Simulation summary

Task: estimate the r2SCAN+rVV10 result for Cr5S8 (#12) (remark: the magnetic order is undecided).
Answer: magnetic moment 0.6 μB per atom

Task: estimate the DFT-r2SCAN result for Lu2RuO5 (#84) (remark: the magnetic order is undecided).
Answer: magnetic moment 0.1 μB per atom

Task: estimate the r2SCAN+rVV10 result for RbLiCu2Cl4 (#23).
Answer: magnetic moment 0.0 μB per atom

Q: What does DFT-r2SCAN give for Ba2Fe3CdAs4 (#129)?
A: The magnetic moment is 0.0 μB per atom.

Q: What does DFT-r2SCAN give for GaZrO4 (P21/c)?
A: The magnetic moment is 0.0 μB per atom.

Q: What does DFT-r2SCAN give for Zr2TiN4 (Pna21)?
A: The magnetic moment is 0.0 μB per atom.

Task: estimate the DFT-r2SCAN result for In5Ge3 (#156).
Answer: magnetic moment 0.0 μB per atom

Q: What does DFT-r2SCAN give for silicon(IV) fluoride (SiF4) (#60)?
A: The magnetic moment is 0.0 μB per atom.

Task: estimate the DFT-r2SCAN result for InGe3N5 (Cc).
Answer: magnetic moment 0.0 μB per atom

Q: What does DFT-r2SCAN give for GaGe3N5 (#33)?
A: The magnetic moment is 0.0 μB per atom.

Task: estimate the DFT-r2SCAN result for WNiRu (#62).
Answer: magnetic moment 0.0 μB per atom

Q: What does DFT-r2SCAN give for CoFeTe2 (Pc)?
A: The magnetic moment is 0.0 μB per atom.

Task: estimate the DFT-r2SCAN result for ZnGeO2 (#19).
Answer: magnetic moment 0.0 μB per atom

Q: What does r2SCAN+rVV10 give for CdOI2 (#139)?
A: The magnetic moment is 0.0 μB per atom.

Q: What does r2SCAN+rVV10 give for Hf2MoO7 (P21)?
A: The magnetic moment is 0.0 μB per atom.

Q: What does r2SCAN+U+rVV10 give for CoSnF7 (#131)?
A: The magnetic moment is 0.0 μB per atom.

Q: What does r2SCAN+U give for BaNi2TiO6 (#1)?
A: The magnetic moment is 0.1 μB per atom.

Task: estimate the DFT-r2SCAN result for Cr2Pt4Si (#139).
Answer: magnetic moment 0.0 μB per atom

Task: estimate the DFT-r2SCAN result for aluminium orthophosphate (AlPO4) (#4).
Answer: magnetic moment 0.0 μB per atom

Q: What does DFT-r2SCAN give for MnFeB (#15)?
A: The magnetic moment is 0.0 μB per atom.

Q: What does DFT-r2SCAN give for WFe5B2 (#140)?
A: The magnetic moment is 0.0 μB per atom.

Q: What does DFT-r2SCAN give for ordered Mg0.4Cd0.6S (#44)?
A: The magnetic moment is 0.0 μB per atom.

Task: estimate the DFT-r2SCAN result for GeRu2O5 (#14).
Answer: magnetic moment 0.0 μB per atom

Q: What does DFT-r2SCAN give for CrGe2O6 (#43) (remark: the magnetic order is undecided)?
A: The magnetic moment is 0.2 μB per atom.